Computed values

* N on O's site near the interface of amorphous Al2O3 on amorphous InGaZn4O7, 2.2 Å into the amorphous InGaZn4O7 from interface 1, at a site bonded to 4 Zn: HSE06 hybrid DFT (remark: one site in one model; a metastable level; the glass itself may hold the carrier; includes a wider rearrangement of the stack; not converged with the cell's size; this method missed its lab check) (+4/+3) charge transition level above the VBM of amorphous InGaZn4O7 1.79 eV, (+4/+3) charge transition level below the CBM of amorphous InGaZn4O7 0.68 eV, (+4/+3) charge transition level above the VBM of amorphous Al2O3 1.58 eV, (+4/+3) charge transition level below the CBM of amorphous Al2O3 3.86 eV, (+2/+1) charge transition level above the VBM of amorphous InGaZn4O7 2.05 eV, (+2/+1) charge transition level below the CBM of amorphous InGaZn4O7 0.42 eV
* silicon on the hafnium site near the interface of a-HfO2 on a-InGaZn4O7, 2.5 Å into the amorphous HfO2 from interface 1, at a site bonded to 7 O: TASK (remark: one site in one model; a metastable level in HSE06; includes a wider rearrangement of the stack; not converged with the cell's size; the same calculation in HSE06 missed its lab check) (+1/0) charge transition level above the VBM of amorphous InGaZn4O7 0.44 eV